First-principles data

Hf3Cu4SiGe (P-6, hexagonal) / rSCAN (remark: doubtful: it includes the strain energy of another functional's geometry) / energy of mixing from Hf3Cu4Si2 and Hf3Cu4Ge2 in the P-62m structure: -1.162 meV/atom
V2Co2Au (P4/mbm), neutral Au vacancy, 30-atom cell / PBEsol+DMFT / largest lasting moment of a d shell in the paramagnet: 0.319 μB / largest instantaneous moment of a d shell: 1.929 μB
Y2Pd3RhGe4 (P-4m2), neutral Pd vacancy (5-fold site), 40-atom cell, from the pure elements / SevenNet-0 (machine-learned potential) / formation energy: 0.98 eV
YSc2GaN4 (R3m, rhombohedral), neutral Y on the Ga site (Y_{Ga}) (site 2 of 2), 48-atom cell / HSE / computed widest gap near the Fermi level: 1.238 eV / computed gap between filled and empty levels: 1.238 eV